First-principles data

rhombohedral lanthanum aluminate, (V_{O} + Hf_{Al}) complex by HSE → binding energy for (Hf_{Al}-V_{O})^{×} from Hf_{Al}^{•} + V_{O}^{×} + e⁻ (isolated defects minus complex) 0.51 eV, binding energy for (Hf_{Al}-V_{O})′ from Hf_{Al}^{•} + V_{O}^{×} + 2 e⁻ (isolated defects minus complex) 0.79 eV
rhombohedral Sc2Co3Ni in R-3m, #166 by r2SCAN + spin-orbit coupling → magnetocrystalline anisotropy K 0.13 MJ/m³, magnetic anisotropy energy (MAE) 0.022 meV per magnetic atom, magnetic anisotropy field H_K 0.73 T, dimensionless magnetic hardness (κ) 0.90, theoretical maximum energy product 39 kJ/m³
tetragonal TaNbIr2 in P4/mmm, #123 by r²SCAN → Nb NQCC (absolute value) 2.28 MHz, highest-frequency Nb NQR line 0.380 MHz, main component V_zz of the EFG tensor at Ir 4.07 ×10²¹ V/m², η of the EFG at Ir 0.12, Ir NQCC (absolute value) 80.4 MHz, highest-frequency Ir NQR line 40.3 MHz
orthorhombic Sr5Pt2Au2 in Cmce, #64, Au-197 Mossbauer data by r²SCAN → electric quadrupole splitting at the gold nucleus -0.22 mm/s, main component V_zz of the EFG tensor at Au -2.08 ×10²¹ V/m², η of the EFG at Au 0.07